Computed values

formula  symmetry  system  functional  result
α-Si3N4  #159  N-site O (site 4 of 4), 1 of 16 replaced  MACE-MPA-0 (machine-learned potential)  substitution energy -1.90 eV
PdCoSi2  #4  (001) surface plane, 4.6 Å slab  GGA-PBEsol  mean NN distance 2.326 Å; film thickness measured between the outermost atomic centers 2.943 Å; min. internuclear distance 2.287 Å